DFT results

Compound, Case, Method, Remark, "log10 of the net rate per site in s⁻¹ at 150 °C, for this reaction in the absence of competing ones", "log10 of the net rate per site in s⁻¹ at 250 °C, for this reaction in the absence of competing ones", "log10 of the net rate per site in s⁻¹ at 350 °C, for this reaction in the absence of competing ones"
amorphous SiO2 with 4.1 OH per nm², "reaction [C4H9O3P]H* + Mo(NtBu)2(NMe2)2 → [C4H9O3P]Mo(NtBu)2(NMe2)* + HNMe2 (Mo(NtBu)2(NMe2)2 = bis(tert-butylimido)bis(dimethylamido)molybdenum) at a full inhibitor layer of butylphosphonic acid (bound by BuPO3H2 + OH* → PC4H10O3* + H2O; 3.4 per nm²), 1.45 nm² cell, gas at 10 Pa", transition-state theory on HSE06-D3(BJ)//r2SCAN+rVV10, "not checked against measurements; from a constrained structure, not a true saddle; one patch of a glass that a learned potential made; the slab has a lower form; with estimated vibrations", 0.4, -1.2, -2.2
non-crystalline Al2O3 with 7.2 surface OH groups per square nanometer, "reaction O-H* + Ru(EtCp)2 → O-Ru(EtCp)* + EtCpH (Ru(EtCp)2 = bis(ethylcyclopentadienyl)ruthenium) at a full inhibitor layer of (dimethylamino)trimethylsilane (bound by SiMe3(NMe2) + H* → SiC3H9* + C2H7N; 2.7 per nm²), 1.11 nm² cell, gas at 10 Pa", transition-state theory on HSE06-D3(BJ)//r2SCAN+rVV10, "not checked against measurements; a higher saddle may lie on the way; from a constrained structure, not a true saddle; one patch of a glass that a learned potential made; the slab has a lower form; with estimated vibrations", -39.1, -32.1, -27.4
clean Ru(0001), "reaction Ru(EtCp)2 → C14H17Ru* + H* (by C-H scission; Ru(EtCp)2 = bis(ethylcyclopentadienyl)ruthenium) at a full inhibitor layer of butanal (bound by butanal → C4H7O* + ½ H2; 3.8 per nm²), 1.57 nm² cell, gas at 10 Pa", transition-state theory on rev-vdW-DF2//r2SCAN+rVV10, "not checked against measurements; assumes that the H is carried off; the inhibitors move aside, over an unknown barrier; with estimated vibrations", -10.0, -8.4, -7.3
amorphous Si3N4 with 4.3×10¹⁴ cm⁻² NH2 and 4.3×10¹⁴ cm⁻² NH, "reaction Mo(PhEt)2 → Mo(PhEt)* + PhEt (Mo(PhEt)2 = bis(ethylbenzene)molybdenum) at a full inhibitor layer of acetylacetone (enol) (bound by Hacac + NH2* → C5H7O2* + NH3; 3.4 per nm²), less one molecule per cell,, 1.16 nm² cell, gas at 10 Pa", transition-state theory on HSE06-D3(BJ)//r2SCAN+rVV10, "not checked against measurements; crowded by its periodic images; from a constrained structure, not a true saddle; its edge-sharing tetrahedra may be unusually reactive; one patch of a glass that a learned potential made; the slab has a lower form; the true top may be higher; with estimated vibrations", -37.0, -30.6, -26.2